Crystal	Symmetry	Case	Theory	Remark	Axial ⁹¹Zr hyperfine coupling b (A∥ = a + 2b) [MHz]
monoclinic ZrO2	P21/c	Ga on Zr's site next to Nb on Zr's site, charge +1, spin 1/2, about C1 symmetry, nucleus: Zr with 7 O at 2.04 to 2.27 Å, 2.27 Å from the atom with the most spin	DD-PBE0 on HSE06 geometries	a lower, rearranged state exists; the isotropic part lacks core polarization	0.60
HfZrO4	Pc	fluorine–aluminum complex (F_O–Al_Zr), polar orthorhombic phase, Hf and Zr in alternate (001) planes, charge -1, spin 1/2, on the O site with 1 Hf and 2 Zr at a mean 2.11 Å, about C1 symmetry, nucleus: Zr with 6 O at 2.08 to 2.44 Å and 1 F at 2.47 Å, with the most spin	PBEsol on HSE06 geometries	hardly checked against measurements for such a metal; the orbital term is left out, and may be large; the isotropic part lacks core polarization	-11.4